{"compound": "cadmium zirconate (CdZrO3)", "space_group": "R-3", "method": "HSE12s", "calculated smallest direct gap [eV]": 5.287}
{"compound": "TaNbC2", "space_group": "P-6m2", "system": "at 5 GPa", "method": "MACE-MPA-0 (machine-learned potential)", "volume [Å³/atom]": 11.1}
{"compound": "UAsSe", "space_group": "I4/mmm", "method": "SevenNet-l3i5 (machine-learned potential)", "energy of formation [eV/atom]": -0.96}
{"compound": "SnMg2SiN4", "space_group": "I-4", "system": "biaxial ε∥ = -3%, (001) plane", "method": "vdW-DF2", "volume [Å³/atom]": 12.5}
{"compound": "CaSrRb2AsP", "space_group": "Pm", "system": "uniaxially strained by +3% along [100], zero transverse strain", "method": "HSE", "mean distance to the nearest neighbour [Å]": 3.178, "shortest distance from As to its first shell of neighbours [Å]": 3.064, "longest distance from As to its first shell of neighbours [Å]": 3.534}
{"compound": "Ga2In2N2AsSb", "space_group": "C2", "method": "HSE", "remark": "doubtful: it includes the strain energy of another functional's geometry", "energy of formation [eV/atom]": -0.06}
{"compound": "CoSc5", "space_group": "C2/m", "system": "biaxial ε∥ = -0.5%, (001) plane", "method": "GGA-PBEsol", "volume [Å³/atom]": 20.5}
{"compound": "AlPdLu", "space_group": "Pnma", "system": "[001] axis strained uniaxially by -3%", "method": "HISS", "volume [Å³/atom]": 18.9}